Computed values

## NpGeS in Pmmn
r2SCAN results
remark: the magnetic order is undecided
maximum local moment m_max: 3.50 μB
magnetisation μ0M: 0.00 T
spin polarization ratio at the Fermi energy (absolute value): 0.0 %
energy gain of the FM state over the most stable alternative spin configuration: -2 meV per magnetic atom